First-principles data

Calculations on a dilute Ni solute in Ti16NiSi31 in C2 with r²SCAN (remark: with the Ni on Ti) yield a solution energy E_sol of the solute of 0.53 eV, a dopant solution enthalpy ΔH_sol at the solid solubility limit of 1.63 eV, a ΔV per solute atom of -5.4 Å3 and a dopant–vacancy binding energy of 0.71 eV.
With r²SCAN, we obtain for P at infinite dilution in monoclinic PSi₃₁Ti₁₆ in C2 a solution energy E_sol of the solute of -0.51 eV, a dopant solution enthalpy ΔH_sol at the solid solubility limit of 0.52 eV, a ΔV per solute atom of -1.6 Å3 and a dopant–vacancy binding energy of 0.31 eV.
With r²SCAN, we obtain for a dilute Ti solute in TiAg20Au15 in Pmm2 (remark: with the Ti on Ag) a solution energy E_sol of the solute of -0.26 eV, a dopant solution enthalpy ΔH_sol at the solid solubility limit of 0.97 eV, a ΔV per solute atom of -0.2 Å3 and a dopant–vacancy binding energy of 0.07 eV.
Calculations on a dilute Ga solute in Nb48GaSi15 in P1 with r²SCAN yield a solution energy E_sol of the solute of -0.90 eV, a dopant solution enthalpy ΔH_sol at the solid solubility limit of 0.43 eV, a ΔV per solute atom of 2.1 Å3 and a dopant–vacancy binding energy of 0.03 eV.
Calculations on Li at infinite dilution in tetragonal Al₂₄LiTi₇ in P4/mmm with r²SCAN yield a solution energy E_sol of the solute of -0.07 eV, a dopant solution enthalpy ΔH_sol at the solid solubility limit of 0.44 eV and a ΔV per solute atom of 1.5 Å3.
With r²SCAN, we obtain for Mo at infinite dilution in monoclinic MoSi₂₄Ta₁₁ in C2 a solution energy E_sol of the solute of -1.15 eV, a dopant solution enthalpy ΔH_sol at the solid solubility limit of 0.26 eV, a ΔV per solute atom of -3.1 Å3 and a dopant–vacancy binding energy of 0.18 eV.
With r²SCAN, we obtain for Co at infinite dilution in orthorhombic CoRu₄₈W₁₅ in Fmm2 (remark: with the Co on Ru) a solution energy E_sol of the solute of 0.30 eV, a dopant solution enthalpy ΔH_sol at the solid solubility limit of 0.30 eV, a ΔV per solute atom of -2.8 Å3 and a dopant–vacancy binding energy of 0.04 eV.
With r²SCAN, we obtain for Sn at infinite dilution in monoclinic C₈Nb₁₅Sn in Cm a solution energy E_sol of the solute of 2.28 eV, a dopant solution enthalpy ΔH_sol at the solid solubility limit of 2.48 eV, a ΔV per solute atom of 2.5 Å3 and a dopant–vacancy binding energy of 1.64 eV.